DFT results

Calculations on In₃AlAs₂Sb₂ (P3m1) (pressurized to 4 GPa) with GAM yield a volume of 30 Å³/atom.

With optB88-vdW, we obtain for PdAlSn (F-43m) a volume of 20 Å³/atom.